First-principles data

CsNaC2 (Pmmn) | PBEsol | ⟨ε_∞⟩ 3.158 | long-wavelength refractive index n_∞ averaged over polarisation directions 1.777